Calculated properties

crystal & symmetry & experimental value & theory & result \\
\hline
Ba2SmWO6 & Fm-3m & - & DFT-PBE & density 7.47 g/cm³; energy above competing phases 29 meV/atom; states at Fermi level 0.28 per eV per atom \\
Li4LuAs2 & R-3m & - & r²SCAN+rVV10 & formation energy -0.9 eV/atom \\
ordered Sr0.5Ca1.5Pb & Pn-3m & - & DFT-r2SCAN & volume 38 Å³/atom \\
MnV3O5 & P-1 & - & r²SCAN+U & net magnetic moment 0.2 μB/atom \\
Ba4BiO2Br & P4mm & - & r²SCANh & theoretical least direct gap 0.48 eV; density 5.57 g/cm³; energy above competing phases 57 meV/atom \\
SrTiF6 & Fm-3m & - & r²SCAN+U & volume 20 Å³/atom \\
Ni2ScSe4 & C2/m & - & the learned potential PET-OMATPES, at its own relaxed structure and not DFT's & volume in a learned potential, at its own relaxed structure 20.00 Å³ per atom; formation energy in a learned potential, at its own relaxed structures -0.837 eV per atom; energy above rivals in a learned potential, at its own relaxed structures 96 meV per atom \\
NaLu2HF6 & C2/m & - & DFT-r2SCAN & net magnetic moment 0.0 μB/atom \\
Ca2EuP2 & P-3m1 & - & DFT-r2SCAN & net magnetic moment 1.4 μB/atom \\
AuBr & Cmcm & - & DFT-HSE06 & theoretical band gap 2.7 eV \\
Li2ZnTiO4 & C222_1 & - & DFT-r2SCAN & volume 12 Å³/atom \\
PbHgF4 & I41/amd & - & DFT-HSE06 & theoretical band gap 3.9 eV \\
VGa & Pmma & VGa (phase not stated): band gap 0 eV (a metal, no gap) & DFT-r2SCAN & theoretical band gap 0.0 eV \\
K2NiF4-type K2FeF4 & - & - & r²SCAN+U+rVV10 & density 3.17 g/cm³; energy above competing phases -3 meV/atom \\
LiFeAs & P4/nmm & - & DFT-r2SCAN & density 4.84 g/cm³; energy above competing phases -19 meV/atom; cohesive energy 3.53 eV/atom; states at Fermi level 0.08 per eV per atom \\
RbAuO & Pnma & - & r²SCAN+rVV10 & density 6.42 g/cm³; cohesive energy 3.36 eV/atom \\